When polar orthorhombic (Pca21) HfO2 with Gd on 6.25% of the cation sites and compensating vacancies on 1.56% of the O sites ((111) film at +2% biaxial strain, one quasi-random Hf30Gd2O63 cell, uniform polarization reversal with the polar and spacer layers swapping roles) is calculated with LDA (remark: not checked against measurements), the relative energy of the reversed state (initial state = 0, dopants not redistributed) is 13.9 meV per formula unit and the spontaneous polarisation along c, taken as half the switched charge is 45.3 μC/cm2.